First-principles data

Fe2Pt6CuAg (Cm) | DFT (LDA) | N(E) within ~0.2 eV of E_F: 0.712 states/eV per atom | spin polarisation near the Fermi level: -32.84 % | largest single-site spin moment (m_max): 3.087 μB